formula, space group, system, theory, result, measured
gallium aluminum arsenide (GaAl₂As₃), Cmcm, -, r²SCAN+rVV10, DOS within ~0.4 eV of EF 0.306 states/eV per atom, -
tantalum vanadium nitride (TaVN₂), P3m1, -1% uniaxial strain parallel to [0001], DFT-LDA, DOS within ~0.4 eV of EF 0.567 states/eV per atom, -
manganese iron arsenide (MnFeAs), P4/nmm, -, DFT (PBEsol), DOS within ~0.4 eV of EF 0.772 states/eV per atom; largest local spin magnetic moment μ_spin 2.962 μB, "ordered moment = 3.6 μB (for Mn, neutron diffraction)"
1T'-molybdenum ditelluride, -, -, LAK, DOS within ~0.4 eV of EF 0.263 states/eV per atom, -
Zr₂CN, Fmmm, -, DFT-LDA, DOS within ~0.4 eV of EF 0.230 states/eV per atom, -
cementite-type nickel carbide, -, -, DFT-LDA, DOS within ~0.4 eV of EF 0.680 states/eV per atom, -
Zr2Ta, P3m1, -, optB88-vdW, DOS within ~0.4 eV of EF 1.484 states/eV per atom, -
manganese cadmium oxide (MnCd₃O₄), P4/mmm, -, revPBE, DOS within ~0.4 eV of EF 0.059 states/eV per atom; largest local spin magnetic moment μ_spin 4.574 μB, -